First-principles data

formula, symmetry, method, remark, result
Ag3Br2Cl, P-3m1, DFT-PBE, -, lowest optical phonon at the zone centre (negative if imaginary) 24.45 cm⁻¹
FeCo2NiB4, Pm, DFT-r2SCAN, doubtful: it includes the strain energy of another functional's geometry, energy of formation -0.24 eV per atom